Computed values

Q: What does DFT-r2SCAN give for Be substituting for Zr in amorphous Zr₄₁Si₁₁N₄₈ (mean over sites) (remark: not checked against measurements; a learned potential made the glass; other atoms move most in some hops; some hops don't start from their lowest state; sites were chosen for an easy hop of the host's atom)?
A: The barrier to hop into a neighbouring Zr vacancy is 0.89 eV.

Task: estimate the PBEsol on r2SCAN geometries result for V at an Zr site in a-ZrB₂ (mean over sites) (remark: not checked against measurements; a learned potential made the glass; sites were chosen for an easy hop of the host's atom).
Answer: barrier to hop into a neighbouring Zr vacancy 1.77 eV

Q: What does RPBE on r2SCAN geometries give for Ti on Zr's site in amorphous Cu50Zr50 (mean over sites) (remark: not checked against measurements; a learned potential made the glass; the electronic state varies in some hops; only 1 site gave a value; sites were chosen for an easy hop of the host's atom)?
A: The barrier to hop into a neighbouring Zr vacancy is 0.46 eV.

Task: estimate the DFT-r2SCAN result for Bi substituting for Zr in amorphous Zr₄₁Si₁₁N₄₈ (mean over sites) (remark: not checked against measurements; a learned potential made the glass; some hops end in hardly any well; other atoms move most in some hops; sites were chosen for an easy hop of the host's atom).
Answer: barrier to hop into a neighbouring Zr vacancy 0.89 eV